Simulation summary

According to r2SCAN+rVV10, CH₄ on bare (112̄0)-oriented 4H-SiC (molecularly adsorbed at 0.93 per nm²) has a net Bader charge on the adsorbate of 0.01 e and a vacuum level shift on adsorption of -0.35 eV.
At the PBEsol on HSE06 geometries level, a pair made of a substitutional Ca impurity at the Y site and a substitutional N impurity at the O site in cubic Y₂O₃ (Ia3̄) (charge state +2, S = 1, Y site with 6 O neighbors at 2.28 Å on average, approximate C1 symmetry) shows a net spin on all the Ca atoms of 0.03 electrons, a net spin on all the N atoms of 1.22 electrons, a net spin on all the O atoms of 0.69 electrons and a net spin on all the Y atoms of 0.06 electrons.